We ran PET-OMAD-S (machine-learned potential) on YRu<sub>2</sub>Si<sub>2</sub> (yttrium ruthenium silicide) (#69) and found that its polycrystalline shear modulus in the Voigt-Reuss-Hill approximation is 71.14 GPa, its modulus of elasticity (Hill average) is 183.8 GPa, its highest phonon frequency at q = 0 for the cell used in the calculation is 393.5 cm⁻¹, its ν<sub>VRH</sub> is 0.292, its isotropic aggregate V<sub>P</sub> is 5.837 km/s and its S-wave velocity of the polycrystalline material is 3.164 km/s.
When rock-salt PbTe (Fm-3m) is calculated with GGA-PBE, the polycrystalline shear modulus in the Voigt-Reuss-Hill approximation is 24.06 GPa, the modulus of elasticity (Hill average) is 59.85 GPa, the c<sub>11</sub> is 104.8 GPa, the c<sub>12</sub> is 6.04 GPa, the c<sub>44</sub> is 14.20 GPa and the highest phonon frequency at q = 0 for the cell used in the calculation is 70.80 cm⁻¹. Experiment gives it a shear modulus of 22.6 GPa, a Young's modulus of 54.1 GPa (300 K, ultrasonic pulse-echo), a C11 of 105.3 GPa (rock salt, 300 K), a C12 of 8 GPa (cubic) and a C44 of 13 GPa (302 K, ultrasonic pulse-echo).
When SrAlSiH (#156) is calculated with GGA-PBEsol, the polycrystalline shear modulus in the Voigt-Reuss-Hill approximation is 43.50 GPa, the modulus of elasticity (Hill average) is 103.2 GPa, the c<sub>11</sub> is 152.2 GPa, the c<sub>12</sub> is 42.24 GPa, the c<sub>13</sub> is 25.00 GPa and the c<sub>33</sub> is 59.96 GPa.
We ran PET-OMAD-S (machine-learned potential) on Na<sub>5</sub>Mg intermetallic (#189) and found that its polycrystalline shear modulus in the Voigt-Reuss-Hill approximation is 4.01 GPa, its modulus of elasticity (Hill average) is 10.64 GPa, its highest phonon frequency at q = 0 for the cell used in the calculation is 151.7 cm⁻¹, its alloy formation energy referenced to the P63/mmc phases of sodium and magnesium is 57.79 meV/atom, its ν<sub>VRH</sub> is 0.326 and its isotropic aggregate V<sub>P</sub> is 3.646 km/s.
We ran GGA-PBE on Na<sub>2</sub>O (sodium oxide) (#225) (at 7.5 GPa) and found that its polycrystalline shear modulus in the Voigt-Reuss-Hill approximation is 37.79 GPa, its modulus of elasticity (Hill average) is 97.30 GPa, its c<sub>11</sub> is 137.1 GPa, its c<sub>12</sub> is 45.83 GPa and its c<sub>44</sub> is 33.30 GPa.
When GaAl<sub>2</sub>NP<sub>2</sub> (#156) is calculated with GGA-PBEsol, the polycrystalline shear modulus in the Voigt-Reuss-Hill approximation is 51.83 GPa, the modulus of elasticity (Hill average) is 133.2 GPa, the c<sub>11</sub> is 172.5 GPa, the c<sub>12</sub> is 65.00 GPa, the c<sub>13</sub> is 56.89 GPa and the c<sub>33</sub> is 231.8 GPa.
We ran PET-OMAD-S (machine-learned potential) on full-Heusler HfNi<sub>2</sub>Sn and found that its polycrystalline shear modulus in the Voigt-Reuss-Hill approximation is 51.61 GPa, its modulus of elasticity (Hill average) is 139.4 GPa, its c<sub>11</sub> is 194.6 GPa, its c<sub>12</sub> is 136.0 GPa, its c<sub>44</sub> is 75.38 GPa and its ν<sub>VRH</sub> is 0.351.
When Na<sub>2</sub>LiSb (sodium lithium antimonide) (#186) is calculated with PET-OMAD-S (machine-learned potential), the polycrystalline shear modulus in the Voigt-Reuss-Hill approximation is 5.89 GPa, the modulus of elasticity (Hill average) is 16.02 GPa, the highest phonon frequency at q = 0 for the cell used in the calculation is 326.3 cm⁻¹, the mixing energy relative to Na<sub>3</sub>Sb and Li<sub>3</sub>Sb in the P63/mmc structure is 54.00 meV/atom, the ν<sub>VRH</sub> is 0.360 and the isotropic aggregate V<sub>P</sub> is 3.095 km/s.
We ran PET-OMAD-S (machine-learned potential) on RuTaAl2 (I4/mmm) and found that its polycrystalline shear modulus in the Voigt-Reuss-Hill approximation is 56.95 GPa, its modulus of elasticity (Hill average) is 154.0 GPa, its c<sub>11</sub> is 232.4 GPa, its c<sub>12</sub> is 204.0 GPa, its c<sub>13</sub> is 105.1 GPa and its c<sub>33</sub> is 276.3 GPa.
When InAlSb2 (R3m) is calculated with PET-OMAD-S (machine-learned potential), the polycrystalline shear modulus in the Voigt-Reuss-Hill approximation is 24.87 GPa, the modulus of elasticity (Hill average) is 63.44 GPa, the c<sub>11</sub> is 84.10 GPa, the c<sub>12</sub> is 29.57 GPa, the c<sub>13</sub> is 26.12 GPa and the c<sub>33</sub> is 91.80 GPa.
When TiTaNb<sub>2</sub> intermetallic (#225) is calculated with PET-MAD-S 1.6 (machine-learned potential), the polycrystalline shear modulus in the Voigt-Reuss-Hill approximation is 19.51 GPa, the modulus of elasticity (Hill average) is 55.63 GPa, the c<sub>11</sub> is 145.4 GPa, the c<sub>12</sub> is 115.0 GPa, the c<sub>44</sub> is 23.03 GPa and the ν<sub>VRH</sub> is 0.426.
We ran GGA-PBEsol on zircon-type YAsO4 (I41/amd) and found that its polycrystalline shear modulus in the Voigt-Reuss-Hill approximation is 56.64 GPa, its modulus of elasticity (Hill average) is 149.3 GPa, its c<sub>11</sub> is 240.3 GPa, its c<sub>12</sub> is 43.40 GPa and its c<sub>13</sub> is 93.35 GPa.